First-principles data

Ru₃V₂Y (#123) by MS2 (remark: doubtful: the average over energy may be far from the value at the Fermi level itself, and can even change the other way) → density of states within about 0.2 eV of the Fermi level 0.803 states/eV per atom
Cu2Cr3SbSe8 (R-3m), spins parallel by r²SCAN → volume 21.1 Å³/atom
AlCo₂NiPt₂ (#12) by MS-B86bl (remark: doubtful: the cells may be in different spin or electronic states, so their differences needn't come from the stated change) → density of states within about 0.2 eV of the Fermi level 0.648 states/eV per atom, spin polarisation near the Fermi level -35.41 %, largest spin moment on one atom 1.711 μB
AuIn₄P₂ (#12) by SevenNet-0 (machine-learned potential) → volume 24.5 Å³/atom
P3-type NaS₂V by r²SCAN (remark: not the ground state; doubtful: the cells may be in different spin or electronic states, so their differences needn't come from the stated change) → density of states within about 0.2 eV of the Fermi level 0.451 states/eV per atom, mean Fermi velocity 0.698 10⁵ m/s, largest spin moment on one atom 1.861 μB
Ni8Bi2P (Immm) by PBEsol → bulk modulus 154 GPa
CoCu₃Ni₄ (#10), biaxial ε∥ = +2%, (001) plane by PBEsol → density of states within about 0.2 eV of the Fermi level 1.149 states/eV per atom, spin polarisation near the Fermi level -61.07 %, largest spin moment on one atom 1.763 μB, energy relative to the unstrained cell 10.17 meV/atom, mean in-plane stress, positive in tension 7.300 GPa
post-aragonite CaCO3 (Pmmn), at 8 GPa by AM05 (remark: doubtful) → electron effective mass 1.74 m_e
HfMoS₆Sn (#156), pressurized to 6 GPa by OFR2 → density of states within about 0.2 eV of the Fermi level 0.198 states/eV per atom
ordered Mo₀.₅W₀.₅O₃ (#99), biaxial ε∥ = -1%, (001) plane by r²SCAN (remark: without LO-TO splitting) → highest zone-center phonon 1060 cm-1
V2Au (C2/m) by WC → density of states within about 0.2 eV of the Fermi level 0.986 states/eV per atom
Sb₂SiZn (#33) by mBJ → calculated smallest direct gap 0.968 eV
Cu₄In₄Mg₃Pb₃ (#8), Cm site ordering, fraction of unlike pairs = 38% by PBEsol → volume 20.9 Å³/atom
GeNi₃Se₄ (#38) by HSE06 (remark: doubtful: it includes the strain energy of another functional's geometry) → energy relative to the I-42m order 26.20 meV/atom
In₂MgSiSn₂ (#72) by PBEsol (remark: without LO-TO splitting) → highest zone-center phonon 227 cm-1
RuNi4Al5 (P4/mmm), +1.5% uniaxial strain along [001] by LDA → density of states within about 0.2 eV of the Fermi level 0.422 states/eV per atom